{"compound": "ordinary In–O bond in the vicinity of the interface of amorphous HfO2 on amorphous InGaZn4O7", "system": "0.7 Å into the amorphous InGaZn4O7 from interface 2, total charge 0, reaction: among the atoms of In-O + HF, a step that breaks Ga-F, Zn-O, Zn-O, Zn-O, O-Hf, Hf-O, Hf-O and O-H and forms Zn-F, Zn-O, Zn-O, O-Hf, O-Hf, Hf-O, Hf-O and O-H", "method": "r2SCAN+rVV10 + transition-state theory with a kT/h prefactor", "remark": "one path at one site in one model; a more direct path may be much lower; an end point may not be fully relaxed; may include a change elsewhere in the stack; more than one step, with one saddle converged; not checked against measurements", "log10 of the ZPE-corrected forward rate constant in s⁻¹ at 125 °C": -0.4, "log10 of the ZPE-corrected forward rate constant in s⁻¹ at 400 °C": 5.3, "log10 kr (s⁻¹, ZPE-corrected, T = 125 °C)": 1.9, "log10 kr (s⁻¹, ZPE-corrected, T = 400 °C)": 6.6}
{"compound": "Si(001) surface covered with SiO2", "system": "Si dangling bond (backed by three Si, a centre of the Pb family) near the interface, 0.9 Å into the Si from interface 1, total charge +1, reaction: Si-H + H on an anion → bare Si + H2", "method": "r2SCAN + transition-state theory with a kT/h prefactor", "remark": "one path at one site in one model; the H2 is bound to the site; may include a change elsewhere in the stack; the reactants have a lower arrangement; the same calculation in HSE06 missed its lab check", "log10 of the ZPE-corrected forward rate constant in s⁻¹ at 125 °C": 4.8, "log10 of the ZPE-corrected forward rate constant in s⁻¹ at 400 °C": 8.4}
{"compound": "O_3≡Si• defect near the interface of SiO2 on the polar faces of 4H-SiC", "system": "4.6 Å into the amorphous SiO2 from interface 1, the Si face, (0001), of 4H-SiC against SiO2, total charge 0, reaction: Si• + HCl → Si-Cl + H", "method": "r2SCAN + transition-state theory with a kT/h prefactor", "remark": "one path at one site in one model; not checked against measurements", "log10 of the ZPE-corrected forward rate constant in s⁻¹ at 125 °C": 9.0, "log10 of the ZPE-corrected forward rate constant in s⁻¹ at 400 °C": 10.8, "log10 kr (s⁻¹, ZPE-corrected, T = 125 °C)": 5.1, "log10 kr (s⁻¹, ZPE-corrected, T = 400 °C)": 8.5}
{"compound": "N3≡Ga• dangling bond near the Al2O3/Al0.25Ga0.75N(0001) interface", "system": "0.9 Å into the Al0.25Ga0.75N from interface 1, the Ga face, (0001), of Al0.25Ga0.75N against Al2O3, total charge 0, reaction: Ga-H + H′2 → Ga-H′ + HH′", "method": "r2SCAN+rVV10 + transition-state theory with a kT/h prefactor", "remark": "one path at one site in one model; not checked against measurements", "log10 of the ZPE-corrected forward rate constant in s⁻¹ at 125 °C": -0.3, "log10 of the ZPE-corrected forward rate constant in s⁻¹ at 400 °C": 5.3, "log10 kr (s⁻¹, ZPE-corrected, T = 125 °C)": -5.2, "log10 kr (s⁻¹, ZPE-corrected, T = 400 °C)": 2.4}
{"compound": "a Ge dangling bond (backed by two Ge and one O) near the interface of GeO2 on Ge(001)", "system": "0.9 Å into the Ge from interface 1, total charge 0, reaction: Ge-H + H′2 → Ge-H′ + HH′", "method": "r2SCAN+rVV10 + transition-state theory with a kT/h prefactor", "remark": "one path at one site in one model; an end point may not be fully relaxed; more than one step, with one saddle converged; not checked against measurements", "log10 of the ZPE-corrected forward rate constant in s⁻¹ at 125 °C": -17.6, "log10 of the ZPE-corrected forward rate constant in s⁻¹ at 400 °C": -4.9}
{"compound": "ordinary Zn–O bond in the vicinity of the interface of amorphous Al2O3 on amorphous InGaZn4O7", "system": "0.1 Å into the amorphous InGaZn4O7 from interface 2, total charge 0, reaction: Zn-O + H2 → Zn-H + H-O", "method": "r2SCAN+rVV10 + transition-state theory with a kT/h prefactor", "remark": "one path at one site in one model; not checked against measurements", "log10 of the ZPE-corrected forward rate constant in s⁻¹ at 125 °C": 2.0, "log10 of the ZPE-corrected forward rate constant in s⁻¹ at 400 °C": 6.7, "log10 kr (s⁻¹, ZPE-corrected, T = 125 °C)": 2.1, "log10 kr (s⁻¹, ZPE-corrected, T = 400 °C)": 6.7}
{"compound": "an O vacancy near the interface of amorphous HfO2 on amorphous InGaZnO4", "system": "1.1 Å into the amorphous HfO2 from interface 1, total charge +1, reaction: H in the O vacancy → the vacancy + H on a nearby anion", "method": "HSE06 + transition-state theory with a kT/h prefactor", "remark": "one path at one site in one model; an end point may not be fully relaxed; may include a change elsewhere in the stack; not checked against measurements", "log10 of the ZPE-corrected forward rate constant in s⁻¹ at 125 °C": -20.3, "log10 of the ZPE-corrected forward rate constant in s⁻¹ at 400 °C": -6.5}
{"compound": "a Si dangling bond (backed by two Si and one O) near the interface of SiO2 on Si0.75Ge0.25(001) strained to Si", "system": "0.7 Å into the Si0.75Ge0.25 from interface 2, total charge 0, reaction: Si• + HF → Si-F + H", "method": "r2SCAN+rVV10 + transition-state theory with a kT/h prefactor", "remark": "one path at one site in one model; the released atom ends up bonded, not free; not checked against measurements", "log10 of the ZPE-corrected forward rate constant in s⁻¹ at 125 °C": 5.3, "log10 of the ZPE-corrected forward rate constant in s⁻¹ at 400 °C": 8.6, "log10 kr (s⁻¹, ZPE-corrected, T = 125 °C)": -7.7, "log10 kr (s⁻¹, ZPE-corrected, T = 400 °C)": 1.0}
{"compound": "a regular In-O bond near the interface of amorphous SiO2 on amorphous InGaZnO4 (model 2)", "system": "0.2 Å into the amorphous SiO2 from interface 2, total charge 0, reaction: In-O + H2O → In-OH + H-O", "method": "HSE06 + transition-state theory with a kT/h prefactor", "remark": "one path at one site in one model; the bonds that change differ from those named; the reactants have a lower arrangement; not checked against measurements", "log10 of the ZPE-corrected forward rate constant in s⁻¹ at 125 °C": 3.8, "log10 of the ZPE-corrected forward rate constant in s⁻¹ at 400 °C": 7.7}
{"compound": "•Si≡C3 defect near the Al2O3/4H-SiC(0001) interface", "system": "0.8 Å into the 4H-SiC from interface 1, the Si face, (0001), of 4H-SiC against Al2O3, total charge 0, reaction: Si• + HF → Si-F + H", "method": "r2SCAN + transition-state theory with a kT/h prefactor", "remark": "one path at one site in one model; a route with other bond changes is lower; not checked against measurements", "log10 of the ZPE-corrected forward rate constant in s⁻¹ at 125 °C": 3.5, "log10 of the ZPE-corrected forward rate constant in s⁻¹ at 400 °C": 7.6, "log10 kr (s⁻¹, ZPE-corrected, T = 125 °C)": 3.2, "log10 kr (s⁻¹, ZPE-corrected, T = 400 °C)": 7.4}
{"compound": "a regular O atom near the interface of amorphous HfO2 on amorphous In3GaZn2O8", "system": "2.0 Å into the amorphous HfO2 from interface 1, total charge +1, reaction: O-H → H on another O, sought towards the channel's middle", "method": "HISS + transition-state theory with a kT/h prefactor", "remark": "one path at one site in one model; a higher saddle may be missing; more than one step, with one saddle converged; not checked against measurements", "log10 of the ZPE-corrected forward rate constant in s⁻¹ at 125 °C": -2.1, "log10 of the ZPE-corrected forward rate constant in s⁻¹ at 400 °C": 4.3}
{"compound": "near-interfacial V_O in an amorphous Al2O3/In3GaZn2O8 bilayer, both layers amorphous", "system": "1.7 Å into the amorphous In3GaZn2O8 from interface 2, total charge +2, reaction: H in the O vacancy + H on a nearby anion → the vacancy + H2", "method": "HSE06 + transition-state theory with a kT/h prefactor", "remark": "one path at one site in one model; may include a change elsewhere in the stack; not checked against measurements", "log10 of the ZPE-corrected forward rate constant in s⁻¹ at 125 °C": -3.8, "log10 of the ZPE-corrected forward rate constant in s⁻¹ at 400 °C": 3.3}
{"compound": "Si dangling bond back-bonded to two Si and one O near the interface of the HfO2/SiO2/Si(001) stack", "system": "0.6 Å into the Si from interface 1, the upper (001) face of Si against SiO2, total charge 0, reaction: Si-H + NH3 → Si-NH2 + H2", "method": "HSE06 + transition-state theory with a kT/h prefactor", "remark": "one path at one site in one model; not checked against measurements", "log10 of the ZPE-corrected forward rate constant in s⁻¹ at 125 °C": -4.1, "log10 of the ZPE-corrected forward rate constant in s⁻¹ at 400 °C": 3.1, "log10 kr (s⁻¹, ZPE-corrected, T = 125 °C)": -6.1, "log10 kr (s⁻¹, ZPE-corrected, T = 400 °C)": 1.9}
{"compound": "Si DB with N_2O backbonding near the Si2N2O/Si(001) interface", "system": "3.4 Å into the amorphous Si2N2O from interface 2, total charge 0, reaction: Si-F + H2O → Si-OH + HF", "method": "RPBE + transition-state theory with a kT/h prefactor", "remark": "one path at one site in one model; no saddle lies above both ends; not checked against measurements", "log10 of the ZPE-corrected forward rate constant in s⁻¹ at 125 °C": -5.2, "log10 of the ZPE-corrected forward rate constant in s⁻¹ at 400 °C": 2.4}
{"compound": "a Si dangling bond (backed by two Ge and one Si) near the interface of HfO2/SiO2 on Si0.75Ge0.25(001) strained to Si", "system": "0.6 Å into the Si0.75Ge0.25 from interface 4, the lower (001) face of Si0.75Ge0.25 against SiO2, total charge 0, reaction: Si-F + H2O → Si-OH + HF", "method": "r2SCAN+rVV10 + transition-state theory with a kT/h prefactor", "remark": "one path at one site in one model; not checked against measurements", "log10 of the ZPE-corrected forward rate constant in s⁻¹ at 125 °C": -6.1, "log10 of the ZPE-corrected forward rate constant in s⁻¹ at 400 °C": 1.9, "log10 kr (s⁻¹, ZPE-corrected, T = 125 °C)": -3.1, "log10 kr (s⁻¹, ZPE-corrected, T = 400 °C)": 3.7}
{"compound": "an N vacancy near the interface of SiO2 on GaN(1-100)", "system": "0.5 Å into the GaN from interface 1, total charge +2, reaction: H in the N vacancy → the vacancy + H on a nearby anion", "method": "HSE06 + transition-state theory with a kT/h prefactor", "remark": "one path at one site in one model; not checked against measurements", "log10 of the ZPE-corrected forward rate constant in s⁻¹ at 125 °C": -16.8, "log10 of the ZPE-corrected forward rate constant in s⁻¹ at 400 °C": -4.4, "log10 kr (s⁻¹, ZPE-corrected, T = 125 °C)": -23.8, "log10 kr (s⁻¹, ZPE-corrected, T = 400 °C)": -8.6}
{"compound": "trivalent Si center back-bonded to two Si atoms and one O atom near the Si(001)/HfO2 interface", "system": "0.6 Å into the Si from interface 2, the lower (001) face of Si against HfO2, total charge 0, reaction: Si-H + H′2 → Si-H′ + HH′", "method": "RPBE + transition-state theory with a kT/h prefactor", "remark": "one path at one site in one model; the reactants have a lower arrangement; the same calculation in HSE06 missed its lab check", "log10 of the ZPE-corrected forward rate constant in s⁻¹ at 125 °C": -7.0, "log10 of the ZPE-corrected forward rate constant in s⁻¹ at 400 °C": 1.4}
{"compound": "trivalent Ge center back-bonded to two Ge atoms and one O atom near the Ge(001)/Al2O3 interface", "system": "0.9 Å into the Ge from interface 1, the upper (001) face of Ge against Al2O3, total charge 0, reaction: Ge• + H2 → Ge-H + H", "method": "r2SCAN + transition-state theory with a kT/h prefactor", "remark": "one path at one site in one model; the released atom ends up bonded, not free; not checked against measurements", "log10 of the ZPE-corrected forward rate constant in s⁻¹ at 125 °C": 5.8, "log10 of the ZPE-corrected forward rate constant in s⁻¹ at 400 °C": 8.9}
{"compound": "an As dangling bond (backed by two Ga) near the interface of Al2O3 on As-terminated GaAs(001)", "system": "0.7 Å into the GaAs from interface 1, the upper As-terminated (001) face of GaAs against Al2O3, total charge 0, reaction: As-H → bare As + H in a nearby bond", "method": "RPBE + transition-state theory with a kT/h prefactor", "remark": "one path at one site in one model; the bonds that change differ from those named; not checked against measurements", "log10 of the ZPE-corrected forward rate constant in s⁻¹ at 125 °C": -4.4, "log10 of the ZPE-corrected forward rate constant in s⁻¹ at 400 °C": 2.9, "log10 kr (s⁻¹, ZPE-corrected, T = 125 °C)": 8.6, "log10 kr (s⁻¹, ZPE-corrected, T = 400 °C)": 10.6}
{"compound": "near-interface Si dangling bond with three N back-bonds at Si3N4 on both polar faces of GaN", "system": "1.0 Å into the amorphous Si3N4 from interface 2, the N face, (000-1), of GaN against Si3N4, total charge 0, reaction: Si• + H2 → Si-H + H", "method": "HSE06 + transition-state theory with a kT/h prefactor", "remark": "one path at one site in one model; not checked against measurements", "log10 of the ZPE-corrected forward rate constant in s⁻¹ at 125 °C": 7.6, "log10 of the ZPE-corrected forward rate constant in s⁻¹ at 400 °C": 10.0}
{"compound": "near-interface V_S, amorphous HfO2 on 1L MoS2", "system": "1.5 Å into the monolayer MoS2 from interface 1, total charge 0, reaction: the S vacancy + H2 → 2 H on its cations", "method": "RPBE + transition-state theory with a kT/h prefactor", "remark": "one path at one site in one model; not checked against measurements", "log10 of the ZPE-corrected forward rate constant in s⁻¹ at 125 °C": 7.9, "log10 of the ZPE-corrected forward rate constant in s⁻¹ at 400 °C": 10.2, "log10 kr (s⁻¹, ZPE-corrected, T = 125 °C)": 3.2, "log10 kr (s⁻¹, ZPE-corrected, T = 400 °C)": 7.4}
{"compound": "near-interface oxygen vacancy at the Al2O3/In0.5Ga0.5As(001) interface with cation termination", "system": "1.0 Å into the amorphous Al2O3 from interface 1, the upper cation-terminated (001) face of In0.5Ga0.5As against Al2O3, total charge +1, reaction: H in the O vacancy → the vacancy + H on a nearby anion", "method": "HISS + transition-state theory with a kT/h prefactor", "remark": "one path at one site in one model; not checked against measurements", "log10 of the ZPE-corrected forward rate constant in s⁻¹ at 125 °C": -20.2, "log10 of the ZPE-corrected forward rate constant in s⁻¹ at 400 °C": -6.4, "log10 kr (s⁻¹, ZPE-corrected, T = 125 °C)": 2.0, "log10 kr (s⁻¹, ZPE-corrected, T = 400 °C)": 6.7}
{"compound": "trivalent Si center back-bonded to two Si atoms and one O atom near the Si(001)/Al2O3 interface", "system": "0.6 Å into the Si from interface 1, the upper (001) face of Si against Al2O3, total charge 0, reaction: Si-H + HF → Si-F + H2", "method": "HISS + transition-state theory with a kT/h prefactor", "remark": "one path at one site in one model; not checked against measurements", "log10 of the ZPE-corrected forward rate constant in s⁻¹ at 125 °C": -9.3, "log10 of the ZPE-corrected forward rate constant in s⁻¹ at 400 °C": 0.0, "log10 kr (s⁻¹, ZPE-corrected, T = 125 °C)": -6.8, "log10 kr (s⁻¹, ZPE-corrected, T = 400 °C)": 1.5}
{"compound": "an S vacancy near the interface of amorphous SiO2 on monolayer MoS2", "system": "1.5 Å into the monolayer MoS2 from interface 1, total charge +2, reaction: H in the S vacancy + H on a nearby anion → the vacancy + H2", "method": "HISS + transition-state theory with a kT/h prefactor", "remark": "one path at one site in one model; the H2 is bound to the site; not checked against measurements", "log10 of the ZPE-corrected forward rate constant in s⁻¹ at 125 °C": 9.7, "log10 of the ZPE-corrected forward rate constant in s⁻¹ at 400 °C": 11.3}
{"compound": "O vacancy in the interfacial region of orthorhombic Hf0.5Zr0.5O2(100) on amorphous SiO2", "system": "1.8 Å into the amorphous SiO2 from interface 1, total charge +1, reaction: Si-H-Si → Si-Si + H on a nearby anion", "method": "HSE06 + transition-state theory with a kT/h prefactor", "remark": "one path at one site in one model; not checked against measurements", "log10 of the ZPE-corrected forward rate constant in s⁻¹ at 125 °C": -7.2, "log10 of the ZPE-corrected forward rate constant in s⁻¹ at 400 °C": 1.2, "log10 kr (s⁻¹, ZPE-corrected, T = 125 °C)": -30.0, "log10 kr (s⁻¹, ZPE-corrected, T = 400 °C)": -12.3}
{"compound": "ordinary Hf–O bond in the vicinity of the interface of amorphous HfO2 on amorphous InGa3Zn2O8", "system": "3.0 Å into the amorphous HfO2 from interface 1, total charge 0, reaction: among the atoms of Hf-O + HF, a step that breaks O-Hf, O-H, O-Hf, O-Hf, Hf-O, Hf-O and Hf-F and forms Zn-O, O-Hf, O-Hf, O-Hf, O-Hf, O-Hf, O-H, Hf-F, Hf-O, Hf-F and Hf-O", "method": "HISS + transition-state theory with a kT/h prefactor", "remark": "one path at one site in one model; a more direct path may be much lower; may include a change elsewhere in the stack; more than one step, with one saddle converged; not checked against measurements", "log10 of the ZPE-corrected forward rate constant in s⁻¹ at 125 °C": 1.5, "log10 of the ZPE-corrected forward rate constant in s⁻¹ at 400 °C": 6.4, "log10 kr (s⁻¹, ZPE-corrected, T = 125 °C)": 1.9, "log10 kr (s⁻¹, ZPE-corrected, T = 400 °C)": 6.6}
{"compound": "threefold-coordinated Ge with two Si and one Ge neighbours and an unpaired dangling bond, near SiO2 on relaxed Si0.5Ge0.5(001)", "system": "1.4 Å into the Si0.5Ge0.5 from interface 1, total charge 0, reaction: Ge-H → bare Ge + H in a nearby bond", "method": "r2SCAN + transition-state theory with a kT/h prefactor", "remark": "one path at one site in one model; the same calculation in HSE06 missed its lab check", "log10 of the ZPE-corrected forward rate constant in s⁻¹ at 125 °C": -13.3, "log10 of the ZPE-corrected forward rate constant in s⁻¹ at 400 °C": -2.4, "log10 kr (s⁻¹, ZPE-corrected, T = 125 °C)": 6.7, "log10 kr (s⁻¹, ZPE-corrected, T = 400 °C)": 9.4}
{"compound": "a regular B-N bond near the interface of h-BN on monolayer WSe2", "system": "1.9 Å into the h-BN from interface 1, total charge 0, reaction: among the atoms of B-N + H2, a step that breaks H-H and forms B-H and N-H", "method": "HSE06+D3(BJ) + transition-state theory with a kT/h prefactor", "remark": "one path at one site in one model; a more direct path may be much lower; may include a change elsewhere in the stack; not checked against measurements", "log10 of the ZPE-corrected forward rate constant in s⁻¹ at 125 °C": -10.2, "log10 of the ZPE-corrected forward rate constant in s⁻¹ at 400 °C": -0.5, "log10 kr (s⁻¹, ZPE-corrected, T = 125 °C)": 8.4, "log10 kr (s⁻¹, ZPE-corrected, T = 400 °C)": 10.5}
{"compound": "near-interfacial V_O in an amorphous HfO2/In2O3 bilayer, both layers amorphous", "system": "6.5 Å into the amorphous In2O3 from interface 2, total charge 0, reaction: the O vacancy + H2 → 2 H on its cations", "method": "r2SCAN+rVV10 + transition-state theory with a kT/h prefactor", "remark": "one path at one site in one model; not checked against measurements", "log10 of the ZPE-corrected forward rate constant in s⁻¹ at 125 °C": 8.7, "log10 of the ZPE-corrected forward rate constant in s⁻¹ at 400 °C": 10.7, "log10 kr (s⁻¹, ZPE-corrected, T = 125 °C)": 4.6, "log10 kr (s⁻¹, ZPE-corrected, T = 400 °C)": 8.3}
{"compound": "an O vacancy near the interface of amorphous Al2O3 on bixbyite In2O3(001)", "system": "2.4 Å into the bixbyite In2O3 from interface 1, total charge 0, reaction: the O vacancy + H2 → 2 H on its cations", "method": "HISS + transition-state theory with a kT/h prefactor", "remark": "one path at one site in one model; not checked against measurements", "log10 of the ZPE-corrected forward rate constant in s⁻¹ at 125 °C": 10.0, "log10 of the ZPE-corrected forward rate constant in s⁻¹ at 400 °C": 11.4}